Simulation summary

Compound  Case  Method  Remark  Result
substrate-free HfO2 film with a thickness of 8 cation layers, cut parallel to the (011) plane of the polar Pca21 crystal  polarization along c, 2 OH⁻ adsorbed on the positive surface and 2 H⁺ on the negative surface per 37 Å² cell  r²SCAN+rVV10  not checked against measurements; it may have no barrier to the lower form; only metastable  mean bond distance from O to its 3 nearest-neighbor cations at the surface the polarization points toward 2.11 Å; average Bader charge of 3-fold coordinated O on the positive polar surface -1.30 e; average M–(μ_2-OH) bond length at the P+ surface 2.25 Å; Bader charge averaged over OH species bonded to 2 cations at the surface with positive bound charge -0.71 e
substrate-free ZrO2 film with a thickness of 2 cation layers, cut parallel to the (111) plane of the polar Pca21 crystal  c is the polar axis, no adsorbates, in-plane lattice allowed to relax, areas and surface polarity labels refer to the as-cut slab  r²SCAN+rVV10  not checked against measurements; the film left that phase as it relaxed, and what it became depends on the search  average M–O_3c bond length on the negative polar face 2.13 Å; mean Bader charge on O atoms coordinated to 3 cations on the negatively poled surface -1.32 e; average M–O_4c bond length on the negative polar face 2.16 Å; mean Bader charge on O atoms coordinated to 4 cations on the negatively poled surface -1.35 e
a free-standing (101) film of 8 cation layers cut from polar orthorhombic (Pca21) Hf0.5Zr0.5O2  polar axis c, Hf and Zr in alternate planes, with 4 H2O taken up on each face and 1 × (H⁺ taken off on the positive face and H⁺ added on the negative face) per 37 Å² cell  r²SCAN+rVV10  not checked against measurements  mean bond distance from O to its 3 nearest-neighbor cations at the surface the polarization points toward 2.13 Å; average Bader charge of 3-fold coordinated O on the positive polar surface -1.30 e; mean bond length ⟨d⟩ between OH and its 1 cation neighbour on the face with positive bound charge 2.06 Å; mean net charge from Bader analysis of OH with 1 cation neighbour on the polarisation's positive face -0.68 e; average M–(μ_2-OH) bond length at the P+ surface 2.22 Å; Bader charge averaged over OH species bonded to 2 cations at the surface with positive bound charge -0.70 e